With r2SCAN+rVV10, we obtain for trigonal Bi₂CaMg₂(0001) surface (space group P3̄m1) (top layer half a layer of Ca, then Bi) an unoccupied surface-state depth (Ec − Ess) of 0.32 eV and an average surface stress (fxx + fyy)/2 (positive in tension) of -0.6 N/m.